Calculated properties

r2SCAN run on a-InGaZnO4 at a low density of 5.24 g/cm³, Zn atom (bonded to 5 O; to 4 O without the defect; 3.48 Å from the defect) at an O vacancy (charge +2; the missing O was bonded to 1 Ga and 2 Zn; nearest metals Zn at 2.1 Å, Zn at 3.1 Å, Zn at 3.3 Å, Zn at 3.4 Å and In at 3.4 Å) (remark: such values missed their lab check; a learned potential made the glass; includes a lasting rearrangement of the glass) finished: quadrupole coupling C_Q of ⁶⁷Zn = -13.5 MHz, field-gradient asymmetry η = 0.43